- Fe$_{3}$As$_{2}$O$_{16}$ [P$\bar{1}$]: r²SCAN+U slope of E$_{g}$ versus pressure -76.8 meV/GPa, theoretical ∂E$_{g}$/∂(ln V) 2.76 eV, theoretical change in the smallest direct energy gap per unit volumetric strain 2.37 eV, d(log moment)/d(log volume) 0.22, hydrostatic bulk modulus 35.9 GPa
- NiCO$_{5}$ [P1]: r²SCAN+U+rVV10 slope of E$_{g}$ versus pressure -8.4 meV/GPa, theoretical ∂E$_{g}$/∂(ln V) 0.22 eV, theoretical change in the smallest direct energy gap per unit volumetric strain -0.12 eV, d(log moment)/d(log volume) 0.14, hydrostatic bulk modulus 26.7 GPa
- VAlO$_{4}$ [I$\bar{4}$]: DFT (r2SCAN) slope of E$_{g}$ versus pressure 360 meV/GPa, hydrostatic bulk modulus 5.8 GPa
- MgZrS$_{3}$O$_{12}$ [R3c]: DFT (r2SCAN) slope of E$_{g}$ versus pressure 1.6 meV/GPa, theoretical ∂E$_{g}$/∂(ln V) -0.06 eV, theoretical change in the smallest direct energy gap per unit volumetric strain 0.54 eV